First-principles data

rhombohedral LiCa₂AgCl₆ in R3, #146, -1% isotropic strain within the (0001) plane by r²SCANh => calculated smallest direct gap 5.138 eV
rhombohedral Al₆TeO₁₂ in R3̄, #148 by DFT-r2SCAN => volume 9.0 Å³ per atom
rhombohedral Pb₇Se₃Te₄ in R3̄m, #166, +0.8% uniaxial deformation along [0001] by DFT-PBEsol => volume 31.3 Å³ per atom
cubic Pt₇Ni in Fm3̄m, #225, -1% uniaxial deformation along [111] by HSEsol => calculated band gap 0.00 eV
orthorhombic LiCN in Pnma, #62, under +1.2% shear between [001] and [010] by DFT-HSE06 => mean electron effective mass 1.33 electron masses
chalcopyrite CdSiAs₂ by AM05 => calculated band gap 0.61 eV [experimental value: band gap = 1.55 eV (chalcopyrite, 298 K, direct)]
monoclinic Tl₂CuMnCl₆ in C2/m, #12, moments aligned ↑↑↓ by DFT (LDA) => net magnetic moment 0.13 μB per atom
orthorhombic AlMo₅ in Cmmm, #65 by DFT-r2SCAN => density of states within about 0.2 eV of the Fermi level 0.787 states/eV per atom
orthorhombic Co₅Cu₇ in Cmmm, #65 by optB88-vdW (remark: doubtful: it includes the strain energy of another functional's geometry) => formation energy 0.14 eV per atom
tetragonal Cu₇Co in I4/mmm, #139 by PET-OMat-S (machine-learned potential) => volume 11.7 Å³ per atom
monoclinic C₂H₃HgClN in P2₁/m, #11 by r²SCAN+D3(BJ) => volume 13.0 Å³ per atom
trigonal Pt₂Pb₃ in P3̄m1, #164, with the lattice vectors of Pt₂In₃ by DFT (LDA) => density of states within about 0.2 eV of the Fermi level 0.421 states/eV per atom
Zr4C in Pm-3m by DFT-r2SCAN => volume 19.8 Å³ per atom
Pb3Cd2S5 in I4/mmm, -1.5% biaxial strain in the (100) plane by DFT-PBEsol => calculated smallest direct gap 0.440 eV
trigonal Ga₇AlTe₃Se₅ in P3m1, #156 by B1WC => calculated band gap 1.41 eV
rhombohedral AuVS₂ in R3̄m, #166, at a pressure of 15 GPa by DFT (LDA) => density of states within about 0.2 eV of the Fermi level 0.397 states/eV per atom, mean Fermi velocity 3.952 10⁵ m/s